Calculated properties

According to r2SCAN+rVV10, the reaction O-H* + O-W(NtBu)2(NMe2)* → (O)2W(NtBu)2* + HNMe2 (later ligand exchange; following O-H* + W(NtBu)2(NMe2)2 → O-W(NtBu)2(NMe2)* + HNMe2; the grafted W is bonded to one O of the surface) on amorphous SiO2 surface with an OH density of 4.1 nm⁻² (1.45 nm² surface cell) (remark: not checked against measurements; may be largely strain; one patch of a glass that a learned potential made) has a reaction energy including product desorption of 0.76 eV, a reaction energy ΔE before by-product desorption, products adsorbed of -0.01 eV and a desorption energy of the gaseous product of 0.77 eV.
At the RPBE//rev-vdW-DF2 level, the reaction Ru(C2H5)(Cp)* → Ru(C2H5)* + (Cp)* on Ru(10-11) (remark: this method puts whole depositions too far uphill) shows a reaction energy with each species adsorbed separately of -0.95 eV.
At the optB88-vdW//rev-vdW-DF2 level, the reaction CH3O* → CH3* + O* on Ni/Si-terminated NiSi(010) (axes b < a < c) (remark: not checked against measurements) shows a reaction energy with each species adsorbed separately of -1.32 eV.
According to r2SCAN+rVV10, the reaction O-H* + HfCl4 → O-HfCl3* + HCl at a full inhibitor layer of benzenethiol (bound by PhSH + OH* → C6H5S* + H2O; 4.2 per nm²) on amorphous HfO2 surface with an OH density of 6.7 nm⁻² (1.19 nm² supercell) (remark: not checked against measurements; one patch of a glass that a learned potential made; other bonds change too) has a net reaction energy with reactants and products at infinite separation of 0.53 eV.
At the r2SCAN+rVV10 level, the etch step ClF3(g) → ClF2 (near the surface, with no covalent bond to it) + F (on 1 C), where the ClF2 is held as an anion (ClF3 breaking its Cl-F bond) on free sheet of graphene (1.30 nm² surface cell) (remark: not checked against measurements) shows a reaction energy relative to the separated reactants of -0.61 eV.
At the rev-vdW-DF2 level, the reaction MoH(Cp)* → Mo(Cp)* + H* on Mo(321) (remark: this method puts whole depositions too far uphill) shows a reaction energy with each species adsorbed separately of -0.07 eV.
According to RPBE//rev-vdW-DF2, the elementary step Si2* → 2 Si* on NiAl(110) with mixed Al/Ni termination (remark: not checked against measurements) has a reaction energy with each species adsorbed separately of 0.34 eV.
At the r2SCAN+rVV10//rev-vdW-DF2 level, the cyclo[C(CH2CH3)(SiH)CHCHCHCH](ad) → C2H5C5H4(ad) + SiH(ad) reaction on the Ni termination of δ-Ni2Si(100) (unit cell with b < a < c) (remark: not checked against measurements) shows a reaction energy with each species adsorbed separately of -0.11 eV.
At the optB88-vdW//r2SCAN+rVV10 level, the reaction [CH2O]* + Mo(NtBu)2(NMe2)2 → NMe2* + [CH2O]Mo(NtBu)2(NMe2)* (Mo(NtBu)2(NMe2)2 = bis(tert-butylimido)bis(dimethylamido)molybdenum) at a full inhibitor layer of trimethoxy(propyl)silane (bound by Si(nPr)(OMe)3 → SiC5H13O2* + CH2O* + ½ H2; 2.0 per nm²) on W (110), bare (1.48 nm² supercell) (remark: not checked against measurements) shows a reaction energy from the separated reactants to the adsorbed products of 0.88 eV.
At the r2SCAN+rVV10 level, the reaction N-H* + HfCpCl3 → N-Hf(C5H5)Cl2* + HCl (HfCpCl3 = trichloro(cyclopentadienyl)hafnium) on amorphous Si3N4 with 4.3 NH2 and 4.3 NH per nm² (1.16 nm² cell) (remark: not checked against measurements; its edge-sharing tetrahedra may be unusually reactive; one patch of a glass that a learned potential made; the slab has a lower form) shows a net reaction energy with reactants and products at infinite separation of -0.22 eV.
According to r2SCAN+rVV10//rev-vdW-DF2, CHOH(a) → COH(a) + H(a) on the Al-terminated (100) face of RuAl (remark: not checked against measurements) has a reaction energy with each species adsorbed separately of 0.88 eV.
According to optB88-vdW//rev-vdW-DF2, scission of surface-bound COOH into surface-bound CO and OH on the Al/Ir termination of IrAl(110) (remark: not checked against measurements) has a reaction energy with each species adsorbed separately of -0.87 eV.
According to optB88-vdW//rev-vdW-DF2, the step NH2* + O* → NH* + OH* on the Al-terminated γ-TiAl(110) surface (remark: not checked against measurements) has a reaction energy with each species adsorbed separately of 0.78 eV.
At the RPBE//rev-vdW-DF2 level, the reaction Ta(NH2)F5* → TaF5* + NH2* on N-terminated ε-TaN(10-11) (remark: this method puts whole depositions too far uphill; a bond is so stretched that an adsorbate may be little more than its pieces) shows a reaction energy with each species adsorbed separately of -1.60 eV.
According to PBE0-D3(BJ) on r2SCAN+rVV10 geometries, the reaction Si-N + NH3 → Si-NH2 + H-N of one molecule with one Si-N bond in amorphous Si36N22C28H54 (SiCN:H, [H] = 39 at.%) (one site chosen for a low TS energy: bond length 1.77 Å, Si under attack bound to 3 N and 1 C, departing N bound to 3 Si at 118° and 122° from the bond) (remark: the same calculation in r2SCAN+rVV10 missed its lab check on reaction energies; the glass is a bond-switching model) has a reaction energy relative to the gas-phase molecule and the pristine glass (negative = exothermic) of -0.53 eV.
At the RPBE//rev-vdW-DF2 level, CH3C(CH)NH2(a) → CH3C(CH)NH(a) + H(a) on the Si-terminated (111) face of CoSi2 (remark: not checked against measurements) shows a reaction energy with each species adsorbed separately of -0.57 eV.
At the optB88-vdW//rev-vdW-DF2 level, the surface reaction HF_ads + O_ads → OH_ads + F_ads on Rh(211) (remark: not checked against measurements) shows a reaction energy with each species adsorbed separately of -0.79 eV.
According to rev-vdW-DF2, the reaction Ti(CH2)(CH3)Cp2* → Ti(CH3)Cp2* + CH2* on Al-terminated Al3Ti(110) (remark: this method puts whole depositions too far uphill) has a reaction energy with each species adsorbed separately of -0.02 eV.
According to optB88-vdW//rev-vdW-DF2, the reaction AlH3(N(CH3)3)* → AlH2(N(CH3)3)* + H* on Ni(111) (remark: this method puts whole depositions too far uphill) has a reaction energy with each species adsorbed separately of -0.24 eV.
At the RPBE//rev-vdW-DF2 level, the reaction Ti(N(CH3)2)2(NH2)(Cp)* → Ti(N(CH3)2)2(Cp)* + NH2* on N/Ti-terminated TiN(100) (remark: this method puts whole depositions too far uphill) shows a reaction energy with each species adsorbed separately of -0.15 eV.
At the RPBE//rev-vdW-DF2 level, SiH3I* dissociation into SiH2I* and H* on the Si-terminated C49-TiSi2(021) surface (a < c < b) (remark: not checked against measurements) shows a reaction energy with each species adsorbed separately of -1.04 eV.
At the r2SCAN+rVV10//rev-vdW-DF2 level, the dissociation of adsorbed SiH3N(CH3)2 into adsorbed N(CH3)2 and SiH3 on the Si-terminated Mo3Si(110) surface (remark: not checked against measurements) shows a reaction energy with each species adsorbed separately of 0.49 eV.
At the RPBE//r2SCAN+rVV10 level, the reaction Ge2H5* → GeH2* + GeH3* (decomposition of an adsorbed fragment; the group's GeH3 moves to a surface Ge atom that is three or more bonds from its site, and its Ge atom bonds to a surface Ge atom that is bonded to its site) at the two atoms of one dimer (Ge-Ge2H5 and Ge-H) on otherwise bare Si(001)-2×1 with a single-atomic-layer Ge termination (2.36 nm² surface cell) (remark: not checked against measurements) shows a reaction energy to the product, at the best site found of -0.32 eV.
At the optB88-vdW//rev-vdW-DF2 level, the reaction CHCC* → CCC* + H* on Si-terminated ZrSi2(021) (axes c < a < b) (remark: not checked against measurements) shows a reaction energy with each species adsorbed separately of 0.40 eV.